Computed values

Q: What does r2SCAN+rVV10 give for NiPdS<sub>4</sub> (C2/c, No. 15)?
A: The E<sub>form</sub> is -0.26 eV/atom.

Q: What does r2SCAN+rVV10 give for CaInP (P3m1, No. 156)?
A: The E<sub>form</sub> is -0.81 eV/atom.

Q: What does r2SCAN give for La<sub>2</sub>ScIr<sub>4</sub>Si<sub>3</sub> (P-4m2, No. 115)?
A: The E<sub>form</sub> is -1.09 eV/atom.

Measurements on FeBr2 (P-3m1) find a formation enthalpy of -251 kJ/mol, or -0.867 eV/atom (298 K).
Q: What does r2SCAN+U+rVV10 give for ferrous bromide (FeBr<sub>2</sub>) (Ibam, No. 72)?
A: The E<sub>form</sub> is -0.74 eV/atom.

Task: estimate the r2SCAN result for Ti<sub>2</sub>Pt<sub>2</sub>InSb (I-42d, No. 122).
Answer: E<sub>form</sub> -0.89 eV/atom

Task: estimate the r2SCAN+rVV10 result for C<sub>12</sub>H<sub>14</sub>N<sub>2</sub>O<sub>2</sub>S<sub>4</sub> (P2<sub>1</sub>/c, No. 14).
Answer: E<sub>form</sub> -0.16 eV/atom

Q: What does r2SCAN give for IrZn<sub>2</sub>Al (I4/mmm, No. 139)?
A: The E<sub>form</sub> is -0.45 eV/atom.

Task: estimate the r2SCAN result for Na<sub>2</sub>CuU<sub>2</sub>S<sub>6</sub> (C2/c, No. 15).
Answer: E<sub>form</sub> -1.46 eV/atom

Q: What does r2SCAN give for NiZr<sub>6</sub>N<sub>3</sub> (P2<sub>1</sub>/m, No. 11)?
A: The E<sub>form</sub> is -1.24 eV/atom.

Q: What does r2SCAN+U give for Li<sub>6</sub>V<sub>5</sub>O<sub>12</sub> (P1, No. 1)?
A: The E<sub>form</sub> is -2.45 eV/atom.

Q: What does r2SCAN give for AgZn<sub>2</sub>Al (R3m, No. 160)?
A: The E<sub>form</sub> is 0.01 eV/atom.

Task: estimate the r2SCAN result for ScRh6Sb4 (P-6m2).
Answer: E<sub>form</sub> -0.56 eV/atom

Q: What does r2SCAN give for BaCaPt (P4/nmm, No. 129)?
A: The E<sub>form</sub> is -0.72 eV/atom.

Q: What does r2SCAN give for Na<sub>4</sub>Sc<sub>3</sub>PuS<sub>8</sub> (R-3m, No. 166)?
A: The E<sub>form</sub> is -1.98 eV/atom.

Task: estimate the r2SCAN+U result for Mg<sub>14</sub>ZnMnO<sub>16</sub> (Pmmm, No. 47).
Answer: E<sub>form</sub> -2.88 eV/atom

Task: estimate the r2SCAN+rVV10 result for C<sub>16</sub>H<sub>8</sub>Cl<sub>2</sub>Cu<sub>2</sub>N<sub>4</sub>O<sub>2</sub> (P-1, No. 2).
Answer: E<sub>form</sub> -0.14 eV/atom